{"compound": "hexagonal In4Se3S", "space_group": "P6_3mc, no. 186", "system": "phosphorus atom occupying a sulfur lattice site", "method": "the study of a defect (r2SCAN+rVV10, against HSE06's band edges)", "E_f(defect) at EF = (EV + EC)/2 for the most favorable chemical potentials [eV]": 0.82}
{"compound": "monoclinic zirconium(IV) oxide", "system": "neutral oxygen vacancy", "method": "r2SCAN with the RPA's correction", "RPA-corrected E_f(V_O) [eV]": 6.60}
{"compound": "trigonal Ga2AlGe3As3O18", "space_group": "P312, no. 149", "system": "against: GaN", "method": "DD-RSH-CAM", "calculated DD-RSH-CAM band gap [eV]": 5.58}
{"compound": "Pt2PdSi", "space_group": "Cmcm", "system": "(110) surface", "method": "DFT-r2SCAN", "surface formation energy [J/m²]": 1.65}